Simulation summary

When monoclinic LiSr<sub>2</sub>RuN<sub>4</sub> [P2<sub>1</sub>/m] is calculated with r²SCAN, the mean Bader charge on lithium atoms is 0.88 e, the mean Bader charge on strontium atoms is 1.51 e, the mean Bader charge on ruthenium atoms is 1.54 e and the mean Bader charge on nitrogen atoms is -1.36 e.